First-principles data

| crystal | space group | case | functional | remark | result |
|---|---|---|---|---|---|
| Pb3ZrTi2O9 | Pmm2, #25 | (001) in-plane biaxial strain of +1% | HSEsol | - | theoretical bandgap 3.31 eV |
| ordered ZnSi0.5Ge0.5As2 | Pc, #7 | - | DFT-PBEsol | - | average volume per atom 21.9 Å3/atom |
| Hf4ZrC4O | R3m | - | MACE-MPA-0 (machine-learned potential) | - | average volume per atom 12.5 Å3/atom |
| W2MoSi6 | C2/m | +1% biaxial strain in the (001) plane, other dimensions held | DFT-PBEsol | doubtful: the average over energy may be far from the value at the Fermi level itself, and can even change the other way | electronic density of states near the Fermi level (within about 0.2 eV) 0.090 states/eV per atom |